[HSE06] Au3Ni3Te8 [R-3m, rhombohedral], In-for-Au substitution (6-fold site), 1-in-6 replacement: electronic DOS in a window of about ±0.4 eV centered on the Fermi energy = 0.454 states/eV per atom
[HSE06] ZnPt3Ba2Si4 [C222, orthorhombic], Sr-for-Ba substitution, 1-in-6 replacement: substitution energy = -0.40 eV
[HISS] corundum-type vanadium sesquioxide [R-3c, rhombohedral], (11-20) face, 9.5 Å thin film: ionization potential = 5.89 eV
[r2SCAN] ordered Ta0.25Nb0.75Mo [Pmmm, orthorhombic], W-for-Mo substitution (next to 4 Nb and 4 Ta), 1-in-16 replacement: substitution energy = 0.19 eV
[HSE06] BiPd4Pt4 [I4/mmm, tetragonal], (100) face, 4.2 Å thin film: calculated electronic band gap = 0.00 eV
[HSE06] SnCa4P [P4/mmm, tetragonal], (101) face, 4.1 Å thin film (remark: doubtful: it includes the strain energy of another functional's geometry): surface energy σ = 0.50 J/m²
[MGGAC] Pb2CdSe2Te [P-3m1], neutral Pb vacancy, 24-atom cell: calculated largest E_g near the Fermi energy = 1.254 eV, calculated energy gap between occupied and unoccupied states = 0.069 eV
[PBEsol] ordered InP0.75Sb0.25, (11-20)-oriented film, ≈11-Å-thick layer, film plane {110} in the underlying cubic frame, outermost Sb exchanged for As: ionization potential = 4.95 eV